Ga at the bcc Mo Σ9 (221)[1-10] symmetric tilt GB, 0.89 nm² per solute atom by PBEsol (remark: the same calculation in r2SCAN missed its lab check) => segregation energy from a substitutional site in bulk Mo (negative if bound) (most stable site) -0.81 eV